crystal  symmetry  case  functional  result
C$_{4}$H$_{9}$Br$_{2}$NO$_{2}$Pb$_{2}$  P$\bar{1}$  -  r2SCAN+rVV10  E$_{form}$ -0.5 eV/atom
La$_{4}$Pt$_{3}$Ag intermetallic  Pmm2  -  r²SCAN  product of resistivity and electron mean free path along the least favourable axis 20.3 ×10⁻¹⁶ Ω m²
TiTa$_{5}$Fe$_{6}$ intermetallic  Immm  -  r²SCAN  intraband plasma frequency 4.50 eV; Fermi-surface rms average of v$_{F}$ 4.25 ×10⁵ m/s; resistivity–mean free path product (ρλ) 10.9 ×10⁻¹⁶ Ω m²; smallest intraband plasma frequency 4.38 eV; maximum plasma frequency 4.66 eV; resistivity × MFP along the best axis 10.1 ×10⁻¹⁶ Ω m²
Ca2AlMoO5  Cc  -  r2SCAN+U  distance to the convex hull 26 meV/atom; crystallographic density D$_{x}$ 4.06 g/cc
Ba2CuAsP  Pmmn  -  r2SCAN+rVV10  reflectance at 450 nm 30 %; reflectance at 550 nm 33 %; reflectance at 633 nm 30 %; reflectance at 650 nm 30 %
ZrTi$_{4}$Ni$_{2}$ intermetallic  Cmmm  -  r²SCAN  bare Drude plasma energy 3.67 eV; smallest principal value of unscreened ħω_p 2.56 eV; lowest plasmon energy ħω_pl 12.35 eV; negative of the ratio of the real to the imaginary part of the permittivity at 633 nm 0.21; opaque-surface solar absorptance α$_{sol}$ 39 %; T$_{vis}$ of a 10 nm film 20 %
La$_{3}$Zn$_{4}$Si$_{2}$ (lanthanum zinc silicide)  C2/m  -  r²SCAN  mean Bader effective charge Q$_{B}$ of La 1.46 e; mean Bader effective charge Q$_{B}$ of Zn -0.50 e; mean Bader effective charge Q$_{B}$ of Si -1.20 e
Bi(HSeO3)(SeO3)  Cmc21  -  r2SCAN+rVV10  mean Bi Bader volume 19.1 Å3; mean H Bader volume 3.8 Å3; mean Se Bader volume 15.3 Å3; mean O Bader volume 15.7 Å3
CaCuF$_{6}$ (calcium copper fluoride)  P$\bar{1}$  -  r²SCAN  ΔE to next VB (same spin) 0.48 eV
ZrTaRu$_{2}$ intermetallic  P4/mmm  -  r²SCAN  Ru-projected spin moment magnitude from a calculation with spin-orbit coupling 0.22 μ_B; net μ$_{spin}$ (SOC) 0.35 μB per formula unit
Gd$_{2}$Pt$_{3}$InGa$_{4}$ intermetallic  Cmc2$_{1}$  -  r²SCAN  E$_{form}$ -1.0 eV/atom
LaHI$_{2}$  R3m  -  r2SCAN+rVV10  ΔE(VB1–VB2) 0.30 eV
La$_{2}$IrZn$_{2}$ intermetallic  C2/m  -  r²SCAN  K$_{0}$ 62 GPa
V$_{4}$FeGaC$_{2}$ (vanadium iron gallium carbide)  P$\bar{6}$m2  -  r²SCAN  intraband plasma frequency 2.68 eV; Fermi-surface rms average of v$_{F}$ 2.56 ×10⁵ m/s; resistivity–mean free path product (ρλ) 20.5 ×10⁻¹⁶ Ω m²; smallest intraband plasma frequency 1.63 eV; maximum plasma frequency 3.07 eV; resistivity × MFP along the best axis 15.9 ×10⁻¹⁶ Ω m²
Ba$_{2}$MnSe$_{4}$ (barium manganese selenide)  Pnma  -  r2SCAN+rVV10  orbital-resolved DOS at E$_{F}$ for Ba 5d (eV⁻¹ per Ba atom) 0.065; orbital-resolved DOS at E$_{F}$ for Mn 3d (eV⁻¹ per Mn atom) 0.52; orbital-resolved DOS at E$_{F}$ for Se 4p (eV⁻¹ per Se atom) 0.31
Gd$_{2}$H$_{2}$ICl$_{3}$  P3m1  -  HSE  theoretical minimum vertical gap between the valence and conduction bands 4.06 eV; theoretical band gap including spin-orbit coupling 3.60 eV
Sr$_{4}$BiP$_{2}$ (strontium bismuth phosphide)  I$\bar{4}$2d  -  r2SCAN+rVV10  perceptual lightness L* 57; CIE a* -4; b* (CIELAB color) -16; colour coordinate C* (CIELAB) 16
Hf$_{4}$Mn$_{3}$Cu intermetallic  Pmmm  -  r²SCAN  density of states at the Fermi level with spin-orbit coupling 1.09 per eV per atom; E$_{coh}$ with spin-orbit coupling 4.75 eV/atom
CaIrGe$_{2}$Si  I4mm  -  r²SCAN  principal component of the electric field gradient at the calcium site 1.10 ×10²¹ V/m²; η$_{Q}$(Ca) 0.00; Ca NQCC (absolute value) 1.08 MHz; highest Ca NQR frequency 0.232 MHz; principal component of the electric field gradient at the germanium site 15.3 ×10²¹ V/m²; η$_{Q}$(Ge) 0.10
La$_{8}$CoRhIr$_{2}$ intermetallic  P2/m  -  r²SCAN  distance between the nearest lanthanum and cobalt atoms 2.72 Å; distance between the nearest lanthanum and iridium atoms 2.84 Å; distance between the nearest lanthanum and rhodium atoms 2.84 Å
Ba3CdSi2O8  P-3m1  -  r2SCAN shifted to the HSE06 gap  energy at which direct absorption first reaches 1 per micrometre 6.17 eV; theoretical absorption onset relative to the band gap 0.61 eV; energy at which direct absorption first reaches 10 per micrometre 6.68 eV; α$_{direct}$ at λ = 589 nm 0.00 per μm; theoretical maximum power conversion efficiency of a 0.5 μm thick solar cell from direct absorption 0.0 %
ScAgAu$_{4}$ intermetallic  C2/m  -  r²SCAN  DOS(E$_{F}$) 0.40 per eV per atom
NpZr$_{3}$N$_{6}$ (neptunium zirconium nitride)  R$\bar{3}$  -  r²SCAN  electron band mass 0.97 m0
Gd3NbO7  Cmcm  -  r²SCAN  mean Bader effective charge Q$_{B}$ of Gd 2.18 e; mean Bader effective charge Q$_{B}$ of Nb 2.90 e; mean Bader effective charge Q$_{B}$ of O -1.35 e
Rb$_{2}$CoV$_{2}$O$_{7}$ (rubidium cobalt vanadium oxide)  P$\bar{4}$2$_{1}$m  -  r2SCAN+U  mean Bader effective charge Q$_{B}$ of Rb 0.89 e; mean Bader effective charge Q$_{B}$ of Co 1.43 e; mean Bader effective charge Q$_{B}$ of V 2.26 e; mean Bader effective charge Q$_{B}$ of O -1.10 e
Ca$_{5}$Ag$_{2}$Zn intermetallic  I4/mcm  -  r²SCAN  Ag 4d orbital occupancy per atom 9.9; DOS-weighted average of E − E$_{F}$ over occupied Ag 4d states -5.19 eV; Zn 3d orbital occupancy per atom 10; DOS-weighted average of E − E$_{F}$ over occupied Zn 3d states -7.05 eV
SrLa3Ru  Pm-3m  -  r²SCAN  K$_{0}$ 37 GPa
CsBiO3  R-3  -  r2SCAN shifted to the HSE06 gap  theoretical absorption onset relative to the band gap 0.28 eV; energy at which direct absorption first reaches 10 per micrometre 3.11 eV; α$_{direct}$ at λ = 589 nm 0.00 per μm; theoretical maximum power conversion efficiency of a 0.5 μm thick solar cell from direct absorption 8.2 %
C$_{25}$H$_{25}$BrO$_{5}$  P1  -  r2SCAN+rVV10  m*$_{h}$ (11° off [11$\bar{1}$]) 9.4 m0
Ir$_{2}$B (iridium boride)  Fdd2  Mössbauer hyperfine parameters of 193Ir  r²SCAN  average Mössbauer isomer shift (IS) referenced to iridium metal -0.45 mm/s
C$_{7}$H$_{6}$N$_{6}$O$_{2}$  P$\bar{1}$  -  r2SCAN+rVV10  electron density-of-states effective mass 11 m0; conduction-band effective DOS at 300 K 9.1e+20 cm⁻³; energy difference between the first and second conduction bands 0.01 eV; effective mass of a hole (m*$_{h}$) 11 m0; valence band DOS mass 12 m0; effective valence band density of states (300 K) 1.1e+21 cm⁻³
C7H5Cl3O  P21/c  -  r2SCAN with spin–orbit coupling  r2SCAN gap with SOC 4.16 eV